Calculated properties

formula	space group	method	remark	formation energy [eV/atom]	measured
CsCdAs	P4/nmm	GGA-PBEsol	-	-0.4	-
Cs1 Rb3 S2	P-4m2	WC	-	-1.1	-
Pt1 Sr1 Zn1	P63/mmc	r²SCAN	-	-0.8	-
Au3 Cs1 Te2	P-3m1	HSE	doubtful: two programs disagree under PBEsol	-0.5	-
Al1 As3 In3 P1	R3m	PET-OMAD-S (machine-learned potential)	-	-0.2	-
LiBaAs	P4/nmm	SevenNet-l3i5 (machine-learned potential)	-	-1.0	-
Au2 Ba3 P3 Pt1	R32	GGA-PBEsol	-	-1.0	-
sodium tetrathiophosphate	Pmn21	rVV10	doubtful: it includes the strain energy of another functional's geometry	-1.0	-
Hf1 S1 Se1	P-3m1	r²SCAN	doubtful: it includes the strain energy of another functional's geometry	-1.7	-
Al6 Lu2 Pd1	P-3m1	PET-MAD-S 1.6 (machine-learned potential)	-	-0.6	-
Hf2 Se4 Sn1 Te2	C2/m	optPBE-vdW	-	-0.8	-
Mo4IrPt3	Amm2	PET-OMat-S (machine-learned potential)	-	-0.3	-
Ga1 Ge1 K1 S1 Se3	P1	r²SCAN	-	-0.8	-
Al1 Au1 La1	Imm2	vdW-DF3-opt1	doubtful: it includes the strain energy of another functional's geometry	-0.8	-
Al1 Ni2 Pd1	P4/mmm	GGA-PBEsol	-	-0.5	-
Ti4CrC4	I4/m	r²SCAN	-	-0.8	-
N1 V2 Zn1	R-3m	HSE	doubtful: it includes the strain energy of another functional's geometry	-0.7	-
Mg2 Si1 Sn1	I4/mmm	SCAN+rVV10	-	0.0	-
Ag1 Al2 Cu1 S4	I-42m	r²SCAN	-	-0.9	-
Al2 As1 In3 N2 P2	Cm	r²SCAN	-	-0.4	-
Gd2S3-type Sc2O3	Pnma	HSE	doubtful: it includes the strain energy of another functional's geometry	-3.6	Sc2O3 (Ia-3): formation enthalpy -1918.8 kJ/mol (298 K)
As3 Ga4 In1 P2	R3m	GGA-PBEsol	-	-0.3	-
Co2GeS4	I-42m	vdW-DF-cx	doubtful: it includes the strain energy of another functional's geometry	-0.4	-
Ga2 Lu1 Pd2	I4/mmm	HSE	doubtful: it includes the strain energy of another functional's geometry	-0.9	-
Ba1 Ga3 Rh1	I4mm	LAK	-	-0.5	-
Cu1 Ga1 Y2	Fm-3m	HSE	-	-0.5	-
Zr3HfN4	Pmm2	GGA-PBEsol	-	-1.9	-
Cu1 In1 Sc2	P4/mmm	DFT-LDA	doubtful: it includes the strain energy of another functional's geometry	-0.4	-
Ge2 La1 Rh1 Zn1	I-4m2	SevenNet-l3i5 (machine-learned potential)	-	-0.7	-
Ge3 Pb2 Si3	Cm	HSE	-	0.3	-
CaPt2GaGe	I4mm	HSE	-	-0.9	-
Ag1 Au1 Ni4 Pd2 Sn4	Immm	HSE	-	-0.2	-